Simulation summary

Q: What does DFT-PBE give for TiHf$_2$NbO$_8$ (titanium hafnium niobium oxide) (space group C2/m, #12)?
A: The enthalpy of formation is -3.1 eV atom⁻¹.

Q: What does DFT-r2SCAN give for neutral V$_{\mathrm{Pb}}$ (site 2 of 2) in Pb$_4$SnS$_5$ (lead tin sulfide) (space group Immm, #71) (30-atom host supercell)?
A: The average outward displacement of the defect's nearest neighbors is 0.090 Å and the displacement d$_{max}$ of the most displaced host atom is 0.351 Å.

Task: estimate the DFT-r2SCAN result for the (010) surface of TiPtNiAl3 (space group Amm2) (5.8 Å film).
Answer: average DOS within approximately ±0.2 eV of the Fermi level 0.555 states/eV per atom

Task: estimate the DFT-PBEsol result for NaAuPb (space group Fmmm).
Answer: unit-cell edge length a 5.606 Å, cell parameter along the b axis 9.828 Å, lattice constant c 10.48 Å, D$_{calc}$ 9.832 g/cm^3, ⟨d$_{NN}$⟩ 2.960 Å and average bond length from Au to its 10 closest atoms 2.991 Å

Q: What does DFT-r2SCAN give for the (010) surface of Hf5NbC6 (space group C2/m) (4.9 Å film) (remark: doubtful: it includes the strain energy of another functional's geometry)?
A: The surface energy is 3.9 J/m².

Task: estimate the PBEsol+D3(BJ) result for the (100) surface of Hg2MgSeTe2 (space group I-4m2) (4.6 Å film).
Answer: VBM depth below vacuum 5.5 eV

Q: What does DFT-PBEsol give for a neutral Ni vacancy (next to 2 As, 2 Ni and 4 P) in Ni2PAs (space group C2/m) (32-atom cell, from the pure elements)?
A: The formation energy is 1.0 eV.

Q: What does DFT-PBE give for a (001)-oriented surface of copper diphosphide (space group P2$_1$/c, #14) (7.0 Å thin film)?
A: The surface energy is 1.1 J/m².

Q: What does DFT-PBE give for 3C-aluminum nitride?
A: The bulk modulus B$_0$ is 194 GPa.
In experiments on AlN (wurtzite, P63mc), the bulk modulus is 202 GPa.

Task: estimate the DFT-PBEsol result for the (001) surface of C54 TiGe2 (space group Fddd) (8.8 Å film) (remark: doubtful: it includes the strain energy of another functional's geometry).
Answer: surface energy 1.8 J/m²

Q: What does DFT-PBE give for a (110)-oriented surface of SiGeO$_4$ (space group I4$_1$md, #109) (6.5 Å thin film)?
A: The electron affinity χ is 5.7 eV.

Task: estimate the PBE+D3(BJ) result for ZrAsBr (space group P3m1, #156).
Answer: VRH shear modulus G 21.43 GPa, VRH-averaged elastic modulus E 52.44 GPa, elastic constant C$_{11}$ 92.54 GPa, elastic constant C$_{12}$ 19.76 GPa and elastic constant C$_{13}$ 9.36 GPa